Q: What does PBE0-D3(BJ)/SMD//B3LYP-D4 give for the aqueous reaction CH3C(O)OOH + GeHF(SiH3)2 → CH3COOH + GeF(OH)(SiH3)2 (undissociated molecules at 1 mol/L in pure water, no explicit solvent) (remark: checked against only a few measurements)?
A: The reaction free energy at 25 °C is -367.9 kJ/mol.